Simulation summary

Crystal  System  Method  Remark  Result
amorphous SiO2 with 4.1 OH per nm²  MoO2Cl2 adsorbed on a full inhibitor layer of HCOOH (bound by HCOOH + OH* → CHO2* + H2O; 4.1 per nm²), less one molecule per cell,, 1.45 nm² cell  transition-state theory on rev-vdW-DF2//r2SCAN+rVV10  not checked against measurements; one patch of a glass that a learned potential made; the slab has a lower form; with estimated vibrations  Arrhenius activation energy Ea,des for desorption of the intact molecule, T = 400 °C 0.84 eV; log10 of the molecular desorption rate constant in s⁻¹ at 250 °C 9.8; log10 of the molecular desorption rate constant in s⁻¹ at 400 °C 11.7; log10 of the molecular desorption rate constant in s⁻¹ at 550 °C 12.8
amorphous Al2O3 surface bearing 7.2 OH groups per nm²  MoO2Cl2 adsorbed on a full inhibitor layer of pivalic acid (bound by tBuCOOH + OH* → C5H9O2* + H2O; 3.6 per nm²), less one molecule per cell,, supercell area of 1.11 nm²  transition-state theory on HSE06-D3(BJ)//r2SCAN+rVV10  not checked against measurements; one patch of a glass that a learned potential made; the slab has a lower form; with estimated vibrations  Arrhenius activation energy Ea,des for desorption of the intact molecule, T = 400 °C 1.08 eV; log10 of the molecular desorption rate constant in s⁻¹ at 250 °C 6.8; log10 of the molecular desorption rate constant in s⁻¹ at 400 °C 9.2; log10 of the molecular desorption rate constant in s⁻¹ at 550 °C 10.6
bare Ru(0001)  tetrakis(dimethylamido)hafnium adsorbed on a full inhibitor layer of CF3COOH (bound by CF3COOH → C2O2F3* + ½ H2; 6.3 per nm²), 1.57 nm² cell  transition-state theory on rev-vdW-DF2//r2SCAN+rVV10  not checked against measurements; the adsorbed precursor is ionized, so this holds only at about one per cell; with estimated vibrations  Arrhenius activation energy Ea,des for desorption of the intact molecule, T = 250 °C 0.69 eV; log10 of the molecular desorption rate constant in s⁻¹ at 150 °C 10.9; log10 of the molecular desorption rate constant in s⁻¹ at 250 °C 12.5
amorphous Si3N4, surface groups: 4.3 NH2/nm² + 4.3 NH/nm²  dimethylbis(methylcyclopentadienyl)hafnium adsorbed on a full inhibitor layer of acetylacetone (enol) (bound by Hacac + NH2* → C5H7O2* + NH3; 3.4 per nm²), less one molecule per cell,, supercell area of 1.16 nm²  transition-state theory on rev-vdW-DF2//r2SCAN+rVV10  not checked against measurements; one patch of a glass that a learned potential made; the slab has a lower form; with estimated vibrations  Arrhenius activation energy Ea,des for desorption of the intact molecule, T = 250 °C 0.70 eV; log10 of the molecular desorption rate constant in s⁻¹ at 150 °C 10.1; log10 of the molecular desorption rate constant in s⁻¹ at 250 °C 11.7; log10 of the molecular desorption rate constant in s⁻¹ at 350 °C 12.7
amorphous HfO2 surface bearing 6.7 OH groups per nm²  dicarbonyl(cyclopentadienyl)(ethyl)ruthenium adsorbed, supercell area of 1.19 nm²  transition-state theory on ωB97M-V//r2SCAN+rVV10  not checked against measurements; one patch of a glass that a learned potential made  Arrhenius activation energy Ea,des for desorption of the intact molecule, T = 250 °C 0.99 eV; log10 of the molecular desorption rate constant in s⁻¹ at 150 °C 6.4; log10 of the molecular desorption rate constant in s⁻¹ at 250 °C 8.7; log10 of the molecular desorption rate constant in s⁻¹ at 350 °C 10.2; log10 of the molecular desorption rate constant in s⁻¹ at 450 °C 11.3
W(110) (clean surface)  Mo(CO)6 adsorbed on a full inhibitor layer of (dimethylamino)trimethylsilane (bound by SiMe3(NMe2) → SiC5H14N* + ½ H2; 2.0 per nm²), less one molecule per cell,, supercell area of 1.48 nm²  transition-state theory on optB88-vdW//r2SCAN+rVV10  not checked against measurements; with estimated vibrations  Arrhenius activation energy Ea,des for desorption of the intact molecule, T = 250 °C 0.81 eV; log10 of the molecular desorption rate constant in s⁻¹ at 150 °C 9.8; log10 of the molecular desorption rate constant in s⁻¹ at 250 °C 11.7; log10 of the molecular desorption rate constant in s⁻¹ at 350 °C 12.9